First-principles data

Calculations on BiAl(BO₃)₂ (C2) with DFT (r2SCAN) yield a distance to the next valence band of 0.29 eV.
With r2SCAN+rVV10 shifted to the HSE06 gap, we obtain for C$_{12}$H$_{17}$NO$_{3}$ (P$\bar{1}$, triclinic) an onset of direct absorption at 1 per μm of 6.68 eV, a calculated onset above band gap of 0.57 eV, an onset of direct absorption at 10 per μm of 7.21 eV, a direct absorption at 589 nm of 0.00 per μm and an efficiency of an ideal solar cell 0.5 μm thick by direct absorption of 0.0 %.
Calculations on AgAu$_{2}$GaTe$_{4}$ (I$\bar{4}$2m, tetragonal) with r2SCAN+rVV10 yield a permittivity at 633 nm (ε1) of 2.4 and a permittivity at 633 nm (ε2) of 2.3.
Calculations on Y$_{2}$RuRhAl (Imm2, orthorhombic) with DFT (r2SCAN) yield a calculated band gap of 0.0 eV.
With DFT (r2SCAN), we obtain for KBa2TcO6 (P21/c) a mean Bader basin volume (K) of 16.7 Å³, a mean Bader basin volume (Ba) of 24.3 Å³, a mean Bader basin volume (Tc) of 8.3 Å³ and a mean Bader basin volume (O) of 14.7 Å³.
Calculations on LaPtCu (P63/mmc) with DFT (r2SCAN) yield a reflectance (450 nm) of 50 %, a reflectance (550 nm) of 48 %, a reflectance (633 nm) of 47 % and a reflectance (650 nm) of 45 %.
Calculations on Cs₂ThBr₅Cl (I4mm) with r2SCAN+rVV10 shifted to the HSE06 gap yield a refractive index at 589 nm (across c) of 1.84 and a refractive index at 589 nm (along c) of 1.82.
With r2SCAN+rVV10, we obtain for Ba2AlAsSe5 (Pnma) a nearest neighbours (Al–Se) of 2.34 Å, a nearest neighbours (As–Se) of 2.40 Å and a nearest neighbours (Ba–Se) of 3.35 Å.
Calculations on Na$_{5}$WO$_{4}$N (Cmc2$_{1}$, orthorhombic) with hybrid DFT (HSE06) yield a calculated least direct gap of 4.76 eV, a calculated band gap with spin-orbit coupling of 4.65 eV and a calculated least direct gap with spin-orbit coupling of 4.77 eV.
With r2SCAN+rVV10, we obtain for CsAuAmSe$_{3}$ (Cmcm, orthorhombic) a nearest neighbours (Au–Se) of 2.53 Å, a nearest neighbours (Am–Se) of 2.85 Å and a nearest neighbours (Cs–Se) of 3.60 Å.
Calculations on Ba$_{3}$FeO$_{4}$ (R$\bar{3}$c, rhombohedral) with r2SCAN+U yield an energy above hull of 0.0 meV/atom and a density of 5.86 g/cm³.
Calculations on Ba$_{2}$CrS$_{4}$ (Pnma, orthorhombic) with r2SCAN+rVV10 yield a net moment of 0.3 μB/atom.
Calculations on Ba4Po3O10 (I4/mmm) with DFT (r2SCAN) yield a nearest neighbours (Po–O) of 2.20 Å and a nearest neighbours (Ba–O) of 2.53 Å.
Calculations on LaY$_{3}$Mg$_{6}$ (P2$_{1}$/m, monoclinic) with DFT (r2SCAN) yield a mean Bader charge (La) of 0.51 e, a mean Bader charge (Y) of 0.95 e and a mean Bader charge (Mg) of -0.56 e.
Calculations on SrTl$_{2}$Po$_{2}$ (R$\bar{3}$m, rhombohedral) with r2SCAN+rVV10 yield a volume of 38 Å³/atom.
With DFT (r2SCAN), we obtain for Sc$_{3}$Ni$_{2}$In (P4/mmm, tetragonal) an elastic constant (C11) of 155 GPa, an elastic constant (C12) of 60.0 GPa, an elastic constant (C13) of 79.4 GPa, an elastic constant (C33) of 119 GPa, an elastic constant (C44) of 52.9 GPa and an elastic constant (C66) of 45.2 GPa.